First-principles data

LaMnSbO6 (P312) (at 3 GPa) was studied in PBEsol+U, where its mean electron effective mass equals 1.61 electron masses.
Within DFT-r2SCAN, Pd4Cu5 (C2/m, no. 12) is found to have a volume of 13 Å³ per atom.
Within DFT (LDA), CH2Br2 (C2/c, no. 15) is found to have a volume of 16 Å³ per atom.
BaGa2GeO6 (R-3) was studied in SevenNet-l3i5 (machine-learned potential), where its elastic constant C44 equals 20.99 GPa, its Poisson's ratio (Hill average) equals 0.310, its longitudinal speed of sound in a polycrystal equals 5.545 km/s, its transverse speed of sound in a polycrystal equals 2.909 km/s and its elastic Debye temperature equals 397.5 K.
Zr3NiGe2Si2 (Pmm2, no. 25) (pressurized to 15 GPa) was studied in BEEF-vdW, where its theoretical band gap equals 0.0 eV.
Within mBEEF, YAlTa2O8 (I-4, no. 82) (remark: doubtful: it includes the strain energy of another functional's geometry) is found to have a formation energy of -3.2 eV per atom.
Ba3ZnP2O (P4/mmm, no. 123) was studied in MS-B86bl, where its hole mass (harmonic mean over directions) equals 0.412 m_e.
Within DFT-HSE06, Mg2ScN (R-3m) is found to have a bulk modulus of 64 GPa.